Task: estimate the DFT (PBEsol) result for HfTaNi<sub>4</sub>Si<sub>4</sub> in Cmmm, No. 65 (under an applied pressure of 5 GPa).
Answer: lowest optical phonon at the zone centre (negative if imaginary) 97.62 cm⁻¹

Q: What does GFN1-xTB (tight binding) give for hcp Ag in P63/mmc (-2% biaxial strain in the (11-20) plane)?
A: The lowest optical phonon at the zone centre (negative if imaginary) is 68.00 cm⁻¹.

Task: estimate the DFT (PBEsol) result for Na2Cu2SSe in Amm2.
Answer: lowest optical phonon at the zone centre (negative if imaginary) 10.02 cm⁻¹

Task: estimate the PET-OMat-S (machine-learned potential) result for MnAlSn in Pnma, No. 62 (+1.6% equibiaxial strain in (001)).
Answer: lowest optical phonon at the zone centre (negative if imaginary) 84.18 cm⁻¹

Task: estimate the DFT (PBEsol) result for NbAuAl2 in P4/mmm.
Answer: lowest optical phonon at the zone centre (negative if imaginary) 84.97 cm⁻¹

Q: What does HSE12 give for In2Al2PAs3 in P-4m2 (+2% biaxial strain in the (110) plane)?
A: The lowest optical phonon at the zone centre (negative if imaginary) is 62.16 cm⁻¹.

Task: estimate the DFT (PBEsol) result for NaGeH in P2<sub>1</sub>/m, No. 11.
Answer: lowest optical phonon at the zone centre (negative if imaginary) 111.7 cm⁻¹

Task: estimate the DFT (PBEsol) result for CdSiN<sub>2</sub> in I-42d, No. 122.
Answer: lowest optical phonon at the zone centre (negative if imaginary) 124.9 cm⁻¹, mean electronic relative permittivity 5.806, long-wavelength refractive index (mean over directions) 2.410 and birefringence (extraordinary less ordinary index) -0.070

Task: estimate the DFT (r2SCAN) result for L12 TaCo<sub>3</sub> in Pm-3m, No. 221 (+1.5% (001) biaxial strain, out-of-plane dimension fixed).
Answer: lowest optical phonon at the zone centre (negative if imaginary) 165.7 cm⁻¹

Q: What does HSE06+D3(BJ) give for 2H-NbS2 in P63/mmc (-2.4% biaxial strain in the (0001) plane)?
A: The lowest optical phonon at the zone centre (negative if imaginary) is 45.55 cm⁻¹.

Q: What does SG4 give for Ga<sub>3</sub>NAs<sub>2</sub> in P3m1, No. 156?
A: The lowest optical phonon at the zone centre (negative if imaginary) is 40.92 cm⁻¹.

Q: What does HSE06+D3(BJ) give for HfZrSe<sub>2</sub>Te<sub>2</sub> in P-3m1, No. 164?
A: The lowest optical phonon at the zone centre (negative if imaginary) is 31.87 cm⁻¹.

Task: estimate the DFT (PBEsol) result for SrLaAsS in R3m (+5.4% shear strain between [11-20] and [0001]).
Answer: lowest optical phonon at the zone centre (negative if imaginary) 89.68 cm⁻¹

Task: estimate the DFT (r2SCAN) result for In<sub>3</sub>AlPAs<sub>3</sub> in R3m, No. 160.
Answer: lowest optical phonon at the zone centre (negative if imaginary) 38.87 cm⁻¹

Task: estimate the MACE-MPA-0 (machine-learned potential) result for Zr<sub>4</sub>RhCu in Cmmm, No. 65.
Answer: lowest optical phonon at the zone centre (negative if imaginary) 63.91 cm⁻¹

Q: What does DFT (r2SCAN) give for NaHgSbO<sub>4</sub> in I-4, No. 82?
A: The lowest optical phonon at the zone centre (negative if imaginary) is -46.03 cm⁻¹, the mean electronic relative permittivity is 3.462 and the long-wavelength refractive index (mean over directions) is 1.861.

Q: What does hybrid DFT (HSE06) give for alpha-molybdenum monoboride (+0.8% equibiaxial strain in (100))?
A: The lowest optical phonon at the zone centre (negative if imaginary) is 163.4 cm⁻¹.

Task: estimate the DFT (PBEsol) result for Rh<sub>2</sub>PdAuNi<sub>4</sub>Ge<sub>4</sub> in I4mm, No. 107 (+1.6% (001) biaxial strain, out-of-plane dimension fixed).
Answer: lowest optical phonon at the zone centre (negative if imaginary) 59.37 cm⁻¹

Q: What does DFT (PBEsol) give for LaNiCu<sub>2</sub> in R3m, No. 160?
A: The lowest optical phonon at the zone centre (negative if imaginary) is 68.35 cm⁻¹.

Task: estimate the DFT (r2SCAN) result for LaLuCu<sub>2</sub>O<sub>2</sub>Se<sub>2</sub> in P4mm, No. 99 (-1% equibiaxial strain in (100)).
Answer: lowest optical phonon at the zone centre (negative if imaginary) 50.12 cm⁻¹, mean electronic relative permittivity 7.338 and long-wavelength refractive index (mean over directions) 2.709

Task: estimate the PET-OMat-S (machine-learned potential) result for Tl<sub>2</sub>HgSiSe<sub>4</sub> in I-42m, No. 121.
Answer: lowest optical phonon at the zone centre (negative if imaginary) 13.04 cm⁻¹

Q: What does hybrid DFT (HSE06) give for B2 nickel monoaluminide in Pm-3m, No. 221 (ε_[110] = -2%, uniaxial)?
A: The lowest optical phonon at the zone centre (negative if imaginary) is 284.5 cm⁻¹.

Task: estimate the DFT (PBEsol) result for CaMgPd6 in P4/mmm.
Answer: lowest optical phonon at the zone centre (negative if imaginary) 92.09 cm⁻¹, resistivity from phonons at 300 K (in the basal plane) 15.00 μΩ cm, resistivity from phonons at 300 K (along c) 13.80 μΩ cm, electron-phonon coupling constant λ 0.254 and electrons' mean free path at 300 K 10.71 nm

Task: estimate the DFT (PBEsol) result for Pb<sub>2</sub>SnSTe<sub>2</sub> in P3m1, No. 156 (under an applied pressure of 1.5 GPa).
Answer: lowest optical phonon at the zone centre (negative if imaginary) 49.52 cm⁻¹